self-trapped holes (a peroxide at charge +2) in amorphous Ga-Zn oxide (Ga:Zn = 2:1)
functional: HSE06 hybrid DFT
remark: a learned potential made the glass; not checked against measurements, and a related check on crystals missed
standard deviation of the (+2/0) charge transition level across sites at the top of the valence band: 0.16 eV
standard deviation of the (+2/0) charge transition level above the VBM, across sites at the top of the valence band: 0.21 eV